Calculated properties

gas-phase dissociation BMe3(OH2) → BMe3 + H2O / B2GP-PLYP-D3(BJ)//ωB97X-D3(BJ) (remark: not checked against measurements) / bond dissociation energy D_0 0.01 eV
gas-phase dissociation ZrCl2(OMe)2 → ZrCl2(OMe) + OCH3 / PBE0-D3(BJ)//ωB97X-D3(BJ) (remark: not checked against measurements) / bond dissociation energy D_0 4.75 eV
removal of one hydrogen atom from an isolated AlH3(AsH3) molecule to leave AlH2(AsH3) / B2GP-PLYP-D3(BJ)//ωB97X-D3(BJ) (remark: not checked against measurements) / bond dissociation energy D_0 3.53 eV
Fe(PF3) + PF3 dissociation channel of the isolated Fe(PF3)2 molecule / ωB97M-V//ωB97X-D3(BJ) (remark: not checked against measurements; a ground state's spin is unsure) / bond dissociation energy D_0 1.06 eV
the gas-phase dissociation GeFCl → GeCl + F / r2SCAN-D4//ωB97X-D3(BJ) (remark: not checked against measurements) / bond dissociation energy D_0 5.44 eV
gas-phase dissociation AlH2(OtBu) → AlH(OtBu) + H / r2SCAN-D4//ωB97X-D3(BJ) (remark: not checked against measurements) / bond dissociation energy D_0 3.39 eV
gas-phase dissociation GeHMe2Cl → GeMe2Cl + H / B2GP-PLYP-D3(BJ)//ωB97X-D3(BJ) (remark: not checked against measurements) / bond dissociation energy D_0 3.47 eV
the gas-phase dissociation NiOI → NiO + I / PBE0-D3(BJ)//ωB97X-D3(BJ) (remark: not checked against measurements) / bond dissociation energy D_0 2.49 eV
the gas-phase dissociation SbH2I → SbHI + H / PBE0-D3(BJ)//ωB97X-D3(BJ) (remark: not checked against measurements) / bond dissociation energy D_0 2.57 eV
gas-phase dissociation Si(NMe2)(OH) → Si(OH) + NMe2 / r2SCAN-D4//ωB97X-D3(BJ) (remark: not checked against measurements) / bond dissociation energy D_0 3.78 eV
the gas-phase dissociation Co(NH2)2 → Co(NH2) + NH2 / CCSD(T)//ωB97X-D3(BJ) (remark: not checked against measurements) / bond dissociation energy D_0 3.71 eV
removal of one fluorine atom from an isolated LuOF molecule to leave LuO / PBE0-D3(BJ)//ωB97X-D3(BJ) (remark: not checked against measurements) / bond dissociation energy D_0 5.54 eV